Task: estimate the GGA-PBEsol result for o-HfO₂ [Pca2₁, #29] (ε_[001] = -4.5%, uniaxial).
Answer: energy relative to the unstrained cell 23.13 meV/atom and uniaxial stress, positive in tension -14.04 GPa